Simulation summary

HSE06 gives a neutral N vacancy (V_N) (site 2 of 3) in trigonal Zr5TiN6 in #164 (36-atom cell) a density of states within about 0.4 eV of the Fermi level of 0.311 states/eV per atom.
PBEsol predicts that trigonal Ta6Co12AsP11 in #157 has a density of states within about 0.4 eV of the Fermi level of 0.579 states/eV per atom.
r2SCAN+rVV10 predicts that a neutral As-on-Ga antisite (As_Ga) (site 3 of 3) in orthorhombic Ga5Al2As7 in #44 (28-atom cell, from the pure elements) has a formation energy of 2.33 eV.
HISS gives tetragonal Ti3IrRh2 in #123 a calculated band gap of 0.00 eV.
SevenNet-l3i5 (machine-learned potential) gives orthorhombic MgZnIn4Si2N8 in #38 a transverse speed of sound in a polycrystal of 3.508 km/s and an elastic Debye temperature of 493.1 K.
r2SCAN+SOC predicts that an As-for-Sn substitution (As_Sn) in hexagonal Zr6IrSn2 in #189 (1 in 6) (remark: doubtful: it includes the strain energy of another functional's geometry) has a substitution energy of -1.29 eV.
TM predicts that the (11-20) surface of MgIr2Sn2 in P-3m1 (8.9 Å film) has a work function of 4.35 eV.
PET-MAD-S 1.6 (machine-learned potential) gives tetragonal Ca2ScAg4Ge3 in #115 a volume of 21.2 Å³ per atom.
DD-r2SCANH gives a neutral O vacancy (V_O) (site 1 of 2) in monoclinic SrW2O6 in #12 (27-atom cell) a calculated widest gap near the Fermi level of 2.084 eV and a calculated gap between filled and empty levels of 2.084 eV.
BEEF-vdW predicts that monoclinic Pd3Rh4PtAg4 in #8 has a volume of 16.1 Å³ per atom.
r2SCAN gives an Al-for-In substitution (Al_In) (12-fold site) in tetragonal HfCoIn5 in #123 (1 in 20) a lattice constant a of 4.448 Å, a lattice constant c of 7.229 Å, a mean distance from the doped site to its 12 nearest neighbours of 3.077 Å and a change in volume per atom of -1.216 %.
HSE06 predicts that tetragonal YTi2Al4 (100) in #139 (6.8 Å film) has a calculated band gap of 0.00 eV.
PBEsol gives CrB-type NiB (001) (7.4 Å film) a surface energy of 2.85 J/m².
r2SCAN+rVV10 predicts that a neutral Al-on-Pd antisite (Al_Pd) in rhombohedral Sr2PdAl in #160 (28-atom cell) (remark: doubtful) has a density of states within about 0.4 eV of the Fermi level of 0.798 states/eV per atom.
PBEsol predicts that a neutral Ni vacancy (V_Ni) in orthorhombic NiZnGa in #47 (36-atom cell) has a density of states within about 0.4 eV of the Fermi level of 0.378 states/eV per atom.
PBEsol predicts that a neutral Ni-on-Cu antisite (Ni_Cu) (next to 6 Cu and 6 Ni) in trigonal Ni2Cu7 in #162 (27-atom cell) has a density of states within about 0.4 eV of the Fermi level of 0.624 states/eV per atom.
r2SCAN+SOC predicts that tetragonal MgLaCu2Al (100) in #119 (4.1 Å film) has a work function of 3.01 eV.
PBEsol predicts that monoclinic CuGaSTe (010) in #9 (8.0 Å film) has a surface energy of 0.41 J/m².
HSE06 gives cubic CrMnCoSi (110) in #216 (4.0 Å film) a density of states within about 0.2 eV of the Fermi level of 0.370 states/eV per atom, a spin polarisation near the Fermi level of -11.42 % and a largest spin moment on one atom of 3.999 μB.
HSE06 predicts that Sc2Ga3AlN6 in C2/m has a formation energy of -0.92 eV per atom.
SCAN+rVV10 gives tetragonal KTaN2 (110) in #122 (8.2 Å film) an electron affinity of 2.51 eV.
r2SCAN predicts that trigonal Al3N2As in #156 has a density of states within about 0.4 eV of the Fermi level of 0.094 states/eV per atom.
HSE06 gives monoclinic Ta2MnFe7Cd2 in #6 a density of states within about 0.4 eV of the Fermi level of 0.486 states/eV per atom, a spin polarisation near the Fermi level of -33.15 % and a largest spin moment on one atom of 3.316 μB.
HSE06 predicts that rhombohedral Sc4Pt2CuZn (11-20) in #166 (4.6 Å film) has a density of states within about 0.2 eV of the Fermi level of 0.626 states/eV per atom.
HISS gives the (110) surface of MgHfCuZn in F-43m (4.5 Å film) a calculated band gap of 0.00 eV.
LDA predicts that the (100) surface of K2NaSbO4 in I-4 (15.3 Å film) has a calculated band gap of 2.36 eV.
r2SCAN+D3(BJ) predicts that a Zr-for-Nb substitution (Zr_Nb) in monoclinic NbI5 in #14 (25% Zr) has a lattice constant a of 10.73 Å, a lattice constant b of 6.427 Å, a lattice constant c of 14.21 Å, a mean distance from the doped site to its 6 nearest neighbours of 2.861 Å and a change in volume per atom of -0.256 %.
MS0 predicts that rhombohedral NiF3 (11-20) in #148 (4.8 Å film) has an electron affinity of 8.10 eV.
r2SCAN+SOC gives tetragonal TaRu2 (001) in #141 (12.0 Å film) a density of states within about 0.2 eV of the Fermi level of 0.868 states/eV per atom.
mBJ predicts that tetragonal Cu2ZnSnS4 in #121 (remark: doubtful) has a calculated widest gap near the Fermi level of 0.630 eV.
r2SCAN+rVV10+SOC predicts that a neutral Zr-on-Hf antisite in HfZrSnN in P-6m2 (32-atom cell, from the pure elements) (remark: doubtful: it includes the strain energy of another functional's geometry) has a formation energy of -0.27 eV.
r2SCAN gives monoclinic Sc2V2O7 in #12 a largest spin moment on one atom of 0.834 μB.